First-principles data

HfPd4Te5Se5 (P3m1), neutral Se vacancy (site 1 of 5), 45-atom cell by rev-vdW-DF2 => density of states within about 0.4 eV of the Fermi level 0.465 states/eV per atom
B4 zinc(II) oxide by DD-r2SCANH => calculated widest gap near the Fermi level 2.828 eV, calculated gap between filled and empty levels 2.828 eV [experiment: band gap 3.37 eV (300 K)]
Hf₅Ge₃N (P6₃/mcm, #193) by vdW-DF3-opt2 => density of states within about 0.4 eV of the Fermi level 0.402 states/eV per atom
BaMgAu2Al2 (P-3m1) by mBEEF (remark: doubtful: it includes the strain energy of another functional's geometry) => energy of formation -0.73 eV per atom